Simulation summary

formula  system  theory  remark  additional specific resistance due to the solute [fΩ m²]  AR [fΩ m²]  average reflection probability R [%]  areal Landauer conductance [×10¹⁵ S/m²]
Al at the (11-21)[1-100] symmetric tilt grain boundary in hcp Ru  substituting for Ru, 2.39 solute atoms per nm²  PBEsol + Landauer transport  the same calculation in r2SCAN missed its lab check on pure metals' clean boundaries; may not be converged  0.139  0.536  45.6  0.8495
symmetric Σ7 (321)[-111] tilt grain boundary in RuAl (CsCl structure) decorated with Ru on Al sites  areal solute density 1.0 atoms/nm²  PBEsol + Landauer transport  the same calculation in r2SCAN missed its lab check on pure metals' clean boundaries; may not be converged  0.010  1.08  59.5  0.5534
Σ19 (116)[1-10] symmetric tilt bicrystal of bcc Mo with Ni at the grain boundary  substitutional solute on the Mo site, 3.27 atoms nm⁻²  r2SCAN + Landauer transport  this method missed its lab check on pure metals' clean boundaries; may not be converged  -0.104  0.747  48.0  0.6433
Si substituting for Al at the Σ3 (112)[1-10] symmetric tilt grain boundary in CsCl-type NiAl  areal solute density 1.24 atoms/nm²  PBEsol + Landauer transport  the same calculation in r2SCAN missed its lab check on pure metals' clean boundaries; may not be converged  0.024  0.304  24.2  0.7964